DFT results

C6H18Si2Te (space group #15) / rVV10 / formation energy from the elements -0.24 eV/atom
Rh2CuAl (space group P2/m) / r2SCAN / N(E) within ~0.2 eV of EF 0.577 states/eV per atom